Simulation summary

α-ZnP2O6 (C2/c), neutral Zn vacancy, Zn-rich by r²SCAN → defect formation energy 8.32 eV
cubic Laves phase TbAl2, (100) face, top layer half a plane of Al, then Tb by r²SCAN → outer atoms move out from slab middle (Al) -0.14 Å
4H-SiC, oxygen interstitial neighboring a phosphorus-on-carbon substitution by HSE06 (remark: P_C–O_i(+1) is lower with its parts further apart) → transition level above valence band (+1/-1) 1.94 eV, transition level below conduction band (+1/-1) 1.20 eV
monoclinic Ca5(BO3)3F (Cm, No. 8), antisite oxygen on the fluorine sublattice by r2SCAN with HSE06 band edges (remark: further charges may be stable) → zero phonon line (electron capture at charge 0) 4.25 eV, relaxation energy (electron capture at charge 0) 1.42 eV, mean phonon energy (electron capture at charge 0) 50 meV, lower bound on the Huang Rhys factor (electron capture at charge 0) 28.8, classical barrier to nonradiative capture (electron capture at charge 0) 1.40 eV, emission peak if radiative (electron capture at charge 0) 2.83 eV